Calculated properties

| Crystal | Case | Theory | Remark | ¹¹⁵In C_Q [MHz] | Asymmetry parameter η of the electric field gradient tensor |
|---|---|---|---|---|---|
| amorphous In-Ga-Zn oxide (In:Ga:Zn = 10:1:1) | In atom (bonded to 5 O; 3.58 Å from the defect) at interstitial H (charge -1; as a hydroxyl; nearest metals In at 2.6 Å, Ga at 2.6 Å, Ga at 2.8 Å, In at 2.8 Å and In at 3.1 Å) | r2SCAN | such values missed their lab check, which had only other elements; a learned potential made the glass; it may ionize in a larger cell; metals trap two of the electrons, and in HSE06 such forms are almost never as stable as charge +1; includes a lasting rearrangement of the glass | 227 | 0.75 |